First-principles data

Within r2SCAN, an O atom (neighbours Zn at 1.90 Å (which has 3 O), Zn at 1.96 Å (4 O), Zn at 1.97 Å (4 O), Zn at 2.19 Å (5 O); 3.84 Å from the defect) at an O vacancy holding one H (charge 0; as H on metal; the missing O was bonded to 2 In and 2 Zn; nearest metals Zn at 2.0 Å, In at 2.1 Å, In at 2.4 Å, Zn at 3.0 Å and Zn at 3.1 Å) in amorphous In-Zn mixed oxide with a molar In-to-Zn ratio of 1:3 (remark: a learned potential made the glass; this form is never the stable one in HSE06) is found to have a net s spin on the atom (in its PAW sphere) of 0.004 electrons and a net p spin on the atom (in its PAW sphere) of 0.063 electrons.

the gas-phase dissociative ionization e⁻ + Nb(NtBu)Br → NbBr + NtBu⁺ (rearranged) + 2 e⁻ was studied in B2GP-PLYP-D3(BJ)//ωB97X-D3(BJ) (remark: not checked against measurements), where its thermochemical threshold energy at 0 K equals 11.82 eV.

aqueous-phase C6H12NO4⁻ (singlet, protonated at alcohol O ×2; ligand, in any protonation state: bicinate) was studied in B3LYP-D4/C-PCM with no outer waters, where its O-H bond length of the most positive H equals 0.985 Å and its zero-point energy equals 498.7 kJ/mol.

A surface O atom (bonded to 2 H and Hf; donating an H bond to O; 0.4 Å above the adsorbate-free surface's top heavy atom) beside reacted BuPO3H2 (split into C4H10O3P (on Hf) and H (on O)) on hydroxylated m-HfO2(-111) with terminal and bridging OH coverages of 2.3 and 2.3 nm⁻² (coverage 0.76 per nm²) was studied in r²SCAN ΔSCF on r²SCAN+rVV10 geometries (remark: its lab check passed, but had no case like this; other products may be lower), where its core-level O 1s binding energy (from the vacuum level of the adsorbate-free surface, calibrated to one measured line) equals 538.53 eV, its core-level O 1s binding-energy shift (relative to the substrate's own line) equals 3.33 eV, its initial-state part of the O 1s shift (relative to the substrate's own line) equals 1.39 eV and its final-state (screening) part of the O 1s shift (relative to the substrate's own line) equals 1.94 eV.

Within r2SCAN, the Σ5 (001) twist grain boundary in CsCl-type IrAl (remark: a lower structure may exist) is found to have a shortest Al-Al distance of 2.75 Å, a shortest Al-Ir distance of 2.40 Å and a shortest Ir-Ir distance of 2.94 Å.

Within LC-ωPBE-D3(BJ)/SMD//B3LYP-D4, the reaction of the F⁻ anion with the silicon nitride model compound SiF3-NHSiH3 to break the Si–N bond under aqueous conditions (no further explicit waters, etchant at 1 mol/L, associative path) (remark: this method missed its lab check; no saddle was found, so a constrained structure stands in for it; with so few waters the separated reactants lie too high, so the etchant seems too reactive) is found to have a Gibbs energy of the second transition state relative to the separated reactants (Si-N breaks, 25 °C) of 126.5 kJ/mol.

Within HSE06-D3(BJ)//r²SCAN+rVV10, the reaction [C5H7O2]* + Ru(EtCp)(NC4H4) → EtCp* + [C5H7O2]Ru(NC4H4) (Ru(EtCp)(NC4H4) = (ethylcyclopentadienyl)(pyrrolyl)ruthenium) at a full inhibitor layer of acetylacetone (enol) (bound by Hacac + NH2* → C5H7O2* + NH3; 3.4 per nm²), less one molecule per cell, on amorphous Si3N4 with surface densities of 4.3 NH2 and 4.3 NH per nm² (1.16 nm² cell) (remark: not checked against measurements; from a constrained structure, not a true saddle; its edge-sharing tetrahedra may be unusually reactive; one patch of a glass that a learned potential made; the slab has a lower form) is found to have a transition-state energy (relative to the separated reactants) of 5.93 eV and an activation barrier (from the adsorbed state) of 6.74 eV.

Within RPBE//rev-vdW-DF2, the reaction CoCp2* + H* → Co(Cp)* + CpH* on Co/Si-terminated CoSi(100) (remark: the path may rise further; only an estimate, as no saddle converged) is found to have an activation barrier from the separately adsorbed reactants of 1.82 eV.

gaseous SiF4(py) (name: tetrafluoro(pyridine)silicon) was studied in ωB97M-V//ωB97X-D3(BJ), where its C 2p share of the orbital emptied by vertical ionization equals 97 % and its root-mean-square radius of the orbital emptied by vertical ionization equals 1.7 Å.

the gas-phase reaction Ga(iPr)3 → GaH(iPr)2 + propene was studied in PBE0-D3(BJ) (remark: not checked against measurements), where its reaction enthalpy at 298 K equals 104.0 kJ/mol and its reaction entropy at 298 K and 1 bar equals 192 J/(mol K).

Ru(Me-amd)2(CO)2 adsorbed on Ru(10-11) (Me-amd: N,N'-dimethylacetamidinate) was studied in detailed balance with unit sticking on r²SCAN+rVV10//rev-vdW-DF2 (remark: the same calculation in rev-vdW-DF2 missed its lab check on binding energies; some starts fell apart, so it may be short-lived), where its log10 of the desorption rate constant in s⁻¹ (200 °C) equals -40.8, its log10 of the desorption rate constant in s⁻¹ (300 °C) equals -29.3 and its log10 of the desorption rate constant in s⁻¹ (400 °C) equals -21.2.

An Al atom (bonded to Cl, and to 3 Cu of the surface) of intact adsorbed AlCl on bare Cu(111) surface (coverage 1.14 per nm²) was studied in RPBE ΔSCF on r²SCAN+rVV10 geometries (remark: not checked against measurements), where its core-level Al 2p3/2 binding-energy shift (relative to Al bonded to Cl in gaseous aluminium monochloride, after adding the adsorbate-free surface's work function) equals -3.92 eV.

The reaction O-H* + Ru(tmm)(CO)3 → O-Ru(CO)3(tmm·H)* (Ru(tmm)(CO)3 = tricarbonyl(trimethylenemethane)ruthenium) at a full inhibitor layer of bis(dimethylamino)dimethylsilane (bound by SiMe2(NMe2)2 + H* → SiC4H12N* + C2H7N; 2.0 per nm²), less one molecule per cell, on amorphous TiO2 film surface with an areal OH density of 4.1/nm² (1.46 nm² cell) was studied in ωB97M-V//r²SCAN+rVV10 (remark: not checked against measurements; one patch of a glass that a learned potential made), where its transition-state energy (relative to the separated reactants) equals 0.60 eV, its activation barrier (from the adsorbed state) equals 1.47 eV and its reaction energy (from the separated reactants to the adsorbed products) equals -0.85 eV.

An In atom (with a share of the trapped electrons; neighbours O at 2.14, 2.22 and 2.39 Å; nearest metal Ga at 3.22 Å; 4.11 Å from the defect) at interstitial H (charge -1; as a hydroxyl; nearest metals Ga at 2.3 Å, Ga at 2.5 Å, In at 2.7 Å, In at 2.9 Å and Ga at 2.9 Å) in a-InGaZnO4 (cooling rate 3 K/ps) was studied in HSE06 ΔSCF on r²SCAN geometries (remark: not checked against measurements; a learned potential made the glass; it may ionize in a larger cell; metals trap two of the electrons, and in HSE06 such forms are almost never as stable as charge +1; includes a lasting rearrangement of the glass; without the cell's charged background, about 0.2 eV higher per unit of positive charge), where its core-level In 3d binding-energy shift (relative to its element's mean in the defect-free film) equals -1.07 eV.

Vacancy-mediated migration of Ag in RuAl (ruthenium aluminide) in Pm-3m (on Ru's site, paired with a vacancy of Ru, rich limits set by the pure elements or spontaneous vacancies, ignoring other compounds) was studied in PBEsol on r²SCAN geometries (remark: the same calculation in r2SCAN missed its lab check; an upper bound; diffusion in real samples may be far faster), where its activation energy of diffusion with equilibrium vacancies (Ru-rich) equals 4.07 eV and its activation energy of diffusion with equilibrium vacancies (Al-rich) equals 2.82 eV.

Within r²SCAN ΔSCF on HSE06 geometries, a Si atom (bonded to 1 F at 1.61 Å and 3 Si at 2.31 to 2.42 Å; bonded to the added F; 1.5 Å into the Si from the interface) at an O vacancy with added 2 F (charge 0; 0.4 Å into the amorphous SiO2 from the interface) in a stack of model structure 2 for the SiO2-on-Si(001) system (remark: atoms' shifts narrowly missed their lab check; one small model of the interface; the frozen core made Si's shifts 12% too large in test molecules) is found to have a core-level Si 2p binding-energy shift (relative to the mean line inside the Si without the defect) of 1.13 eV.

Within r2SCAN, a Zn atom (bonded to 5 O at 1.88 to 2.45 Å) in amorphous In-Ga-Zn-O (In:Ga:Zn = 3:1:2) (defect-free, quenched sample 4) (remark: such values missed their lab check; a learned potential made the glass) is found to have a quadrupole coupling C_Q of ⁶⁷Zn of -22.5 MHz and a field-gradient asymmetry η of 0.35.

Mg-doped wurtzite ZnO with Mg on 25% of cation sites, confined to alternate (0001) planes (stress-free, Zn36Mg12O48 cell) was studied in r²SCAN+rVV10 (remark: this method missed its lab check), where its optical permittivity perpendicular to c equals 3.83 and its optical permittivity along c equals 3.87.

Within scalar-relativistic ωB97M-V, an isolated pair of neutral Ge and Sn atoms (lowest electronic state found, relative to the separate atoms) (remark: not checked against measurements) is found to have an interaction energy (2.2 Å apart) of -1.662 eV.

Within PBEsol on r²SCAN geometries, Al dissolved in ZrN (zirconium nitride) in Fm-3m (rich limits set by the pure elements or spontaneous vacancies, ignoring other compounds) (remark: not checked against measurements) is found to have an equilibrium activation energy of diffusion as an interstitial, from its most stable site (Zr-rich) of 8.31 eV and an equilibrium activation energy of diffusion as an interstitial, from its most stable site (N-rich) of 11.29 eV.

An O-for-N substitution in cubic boron nitride (charge +1, atom: N with 4 B at 1.53 to 1.58 Å, 2.5 Å from the defect) was studied in PBEsol ΔSCF on r²SCAN geometries (remark: such values missed their lab check), where its core-level N 1s binding-energy shift (relative to the perfect crystal) equals 0.81 eV.

Within r²SCAN+rVV10, Sc-doped layered hexagonal GaN (16.7% of cation sites, layers held flat) (clamped to the wurtzite phase's (0001) plane at -3% biaxial strain, one quasi-random Ga40Sc8N48 cell) is found to have a mean Bader charge of Ga of 1.63 e, a mean Bader charge of Sc of 1.91 e and a mean Bader charge of N of -1.68 e.

Within r²SCAN+rVV10, butanal adsorbed on Si0.5Ge0.5(100)-(2×1), with one H on each dimer atom (coverage 0.82 per nm², intact) (remark: one random arrangement of the alloy; at best metastable, as a reacted form is lower in r2SCAN+rVV10) is found to have a deformation energy of the surface of 0.06 eV, a deformation energy of the adsorbate of 0.01 eV, an interaction energy of the deformed adsorbate and surface of -0.43 eV and a nonlocal dispersion term of the adsorption energy of -0.31 eV.

Within scalar-relativistic CCSD(T), a pair of neutral Rb and Zr atoms in vacuum (lowest electronic state found, spin-unrestricted) (remark: unlike r2SCAN's) is found to have a net number of unpaired spins (0.7 Å apart) of 1 and a net number of unpaired spins (1 Å apart) of 1.